{"compound": "GaZnAu6", "space_group": "P-6m2, hexagonal", "method": "r2SCAN", "D_calc [g/cm3]": 16.18, "mean distance to the closest neighbouring atom [Å]": 2.838, "unit-cell edge length a [Å]": 5.736, "c [Å]": 4.742, "avg. NN distance at the Au site (12 neighbors) [Å]": 2.882}
{"compound": "VBaSe2H", "space_group": "P4/mmm, tetragonal", "method": "r2SCAN", "remark": "not the ground state", "D_calc [g/cm3]": 5.385, "mean distance to the closest neighbouring atom [Å]": 2.497, "unit-cell edge length a [Å]": 5.112, "c [Å]": 4.097, "avg. NN distance at the Se site (2 neighbors) [Å]": 2.556}
{"compound": "Sn2Cd3S2Te3", "space_group": "R3m, rhombohedral", "method": "r2SCAN", "D_calc [g/cm3]": 6.400, "mean distance to the closest neighbouring atom [Å]": 2.924, "unit-cell edge length a [Å]": 4.222, "c [Å]": 51.52, "avg. NN distance at the Cd site (6 neighbors) [Å]": 2.929}
{"compound": "AlIn2Sb2As", "space_group": "Cm, monoclinic", "method": "r2SCAN", "D_calc [g/cm3]": 5.164, "mean distance to the closest neighbouring atom [Å]": 2.601, "unit-cell edge length a [Å]": 14.65, "b-axis length [Å]": 4.442, "c [Å]": 6.274, "conventional unit cell angle β [°]": 115.0}
{"compound": "Cu8Co3", "space_group": "C2/m, monoclinic", "method": "PBEsol", "D_calc [g/cm3]": 9.352, "mean distance to the closest neighbouring atom [Å]": 2.448, "unit-cell edge length a [Å]": 8.069, "b-axis length [Å]": 3.476, "c [Å]": 8.945, "conventional unit cell angle β [°]": 104.1}
{"compound": "ordered Sn0.5Si0.5O2", "space_group": "Cmmm, orthorhombic", "method": "PBEsol", "D_calc [g/cm3]": 5.862, "mean distance to the closest neighbouring atom [Å]": 1.839, "unit-cell edge length a [Å]": 6.276, "b-axis length [Å]": 6.437, "c [Å]": 2.956, "avg. NN distance at the Sn site (6 neighbors) [Å]": 2.040}
{"compound": "IrCoNi2Al4", "space_group": "I4mm", "method": "r2SCAN", "D_calc [g/cm3]": 8.139, "mean distance to the closest neighbouring atom [Å]": 2.468, "unit-cell edge length a [Å]": 4.003, "c [Å]": 12.13, "avg. NN distance at the Co site (14 neighbors) [Å]": 2.648}
{"compound": "Cs2SrCdSb2", "space_group": "P-4m2", "method": "HSE06", "D_calc [g/cm3]": 4.673, "mean distance to the closest neighbouring atom [Å]": 3.452, "unit-cell edge length a [Å]": 5.272, "c [Å]": 9.070, "avg. NN distance at the Cs site (9 neighbors) [Å]": 4.078}
{"compound": "La5Ag4Si", "space_group": "P4/mmm", "method": "r2SCAN", "D_calc [g/cm3]": 7.010, "mean distance to the closest neighbouring atom [Å]": 3.246, "unit-cell edge length a [Å]": 3.839, "c [Å]": 18.55, "avg. NN distance at the Si site (8 neighbors) [Å]": 3.154}
{"compound": "Ga5NiMoTi", "space_group": "Pmm2, orthorhombic", "method": "r2SCAN", "D_calc [g/cm3]": 7.853, "mean distance to the closest neighbouring atom [Å]": 2.595, "unit-cell edge length a [Å]": 3.636, "b-axis length [Å]": 3.725, "c [Å]": 8.603, "avg. NN distance at the Ga site (12 neighbors) [Å]": 2.777}
{"compound": "Zr3MgAs", "space_group": "Pm-3m, cubic", "method": "r2SCAN", "D_calc [g/cm3]": 4.873, "mean distance to the closest neighbouring atom [Å]": 2.722, "unit-cell edge length a [Å]": 5.028, "avg. NN distance at the As site (6 neighbors) [Å]": 2.514}
{"compound": "In2Pd5Mg", "space_group": "I4/mmm, tetragonal", "method": "r2SCAN", "D_calc [g/cm3]": 9.973, "mean distance to the closest neighbouring atom [Å]": 2.743, "unit-cell edge length a [Å]": 4.677, "c [Å]": 11.96, "avg. NN distance at the In site (12 neighbors) [Å]": 2.903}
{"compound": "MnAu5", "space_group": "Amm2", "method": "PBEsol", "D_calc [g/cm3]": 17.33, "mean distance to the closest neighbouring atom [Å]": 2.819, "unit-cell edge length a [Å]": 4.720, "b-axis length [Å]": 8.534, "c [Å]": 4.948, "avg. NN distance at the Au site (12 neighbors) [Å]": 2.866}
{"compound": "NiCuCo8Ir2", "space_group": "C2, monoclinic", "method": "PBEsol", "D_calc [g/cm3]": 12.08, "mean distance to the closest neighbouring atom [Å]": 2.474, "unit-cell edge length a [Å]": 8.357, "b-axis length [Å]": 7.531, "c [Å]": 4.344, "conventional unit cell angle β [°]": 100.3}
{"compound": "PbCu2BeTe4", "space_group": "Fmm2, orthorhombic", "method": "PBEsol", "D_calc [g/cm3]": 6.556, "mean distance to the closest neighbouring atom [Å]": 2.523}
{"compound": "BiMg6SbN", "space_group": "F-43m, cubic", "system": "+1% biaxial strain in the (001) plane", "method": "r2SCAN", "D_calc [g/cm3]": 4.555, "mean distance to the closest neighbouring atom [Å]": 2.386, "shortest Sb–neighbor distance in the first coordination shell [Å]": 3.149, "longest center-to-vertex distance in the Sb coordination polyhedron [Å]": 3.191, "perpendicular strain ε_⊥ along the (001) normal [%]": -1.719}